{"compound": "a Si dangling bond (backed by three C) with added O near the interface of SiO2 on the polar faces of 4H-SiC (model 3)", "system": "0.7 Å into the 4H-SiC from interface 1, the Si face, (0001), of 4H-SiC against SiO2", "method": "r²SCAN", "remark": "one site in one model; one charge is only metastable; a lower structure may be missing; the passivant also bonds to other atoms; the defect moves or rebonds away from this site; the same calculation in HSE06 missed its lab check", "Fermi level above the 4H-SiC VBM at which charge states +1 and 0 have equal formation energy [eV]": -0.42}